| compound | space group | case | method | remark | result |
|---|---|---|---|---|---|
| AsGeLa2Pd2 | P-6m2, No. 187 | at 4 gigapascals | rev-vdW-DF2 | - | density of states within about 0.2 eV of the Fermi level 0.590 states/eV per atom |
| Ca3La2 | R-3m, No. 166 | at 4 gigapascals | PET-OMat-S (machine-learned potential) | - | lowest optical phonon at the zone centre (negative if imaginary) 35.42 cm⁻¹ |
| In2RbSe4Tl | P-6m2, No. 187 | +2% biaxial (10-10) strain at constant perpendicular cell length | SCAN+rVV10 | - | calculated band gap 1.0 eV |
| ordered Sn0.75Ge0.25Se | Cm, No. 8 | at 0.5 gigapascals | r2SCAN | without LO-TO splitting | top optical phonon 233 cm⁻¹ |